Simulation summary

HfO2/Si(001) interface with a nearby oxygen vacancy (1.1 Å into the amorphous HfO2 from interface 1, the upper (001) face of Si against HfO2, total charge 0, reaction: the O vacancy + H2 → 2 H on its cations) was studied in HISS (remark: one path at one site in one model; the bonds that change differ from those named; an end point may not be fully relaxed; the path dips below its end; not checked against measurements), where its final-state energy on the reaction path, measured from the unreacted neutral site and isolated H2 equals -0.05 eV.
Within HISS, a regular Al-O bond near the interface of amorphous Al2O3 on monolayer MoS2 (2.1 Å into the amorphous Al2O3 from interface 1, total charge 0, reaction: Al-O + H2 → Al-H + H-O) (remark: one path at one site in one model; may include a change elsewhere in the stack; the end differs between HSE06 and r2SCAN; not checked against measurements) is found to have a final-state energy on the reaction path, measured from the unreacted neutral site and isolated H2 of 1.16 eV.
Within HISS, an O vacancy near the interface of orthorhombic HfO2(100) on amorphous SiO2 (3.0 Å into the orthorhombic HfO2 from interface 1, total charge 0, reaction: among the atoms of the O vacancy + H2, a step that breaks Hf-H and forms Hf-H and Hf-H) (remark: one path at one site in one model; not checked against measurements) is found to have a final-state energy on the reaction path, measured from the unreacted neutral site and isolated H2 of -1.14 eV.
a near-interface Si-O bond in HfO2/SiO2 on Si(110) (1.0 Å into the amorphous SiO2 from interface 1, the upper (110) face of Si against SiO2, total charge 0, reaction: among the atoms of Si-O + H2, a step that breaks H-H and forms O-H and Si-H) was studied in r²SCAN+rVV10 (remark: one path at one site in one model; may include a change elsewhere in the stack; not checked against measurements), where its final-state energy on the reaction path, measured from the unreacted neutral site and isolated H2 equals 1.73 eV.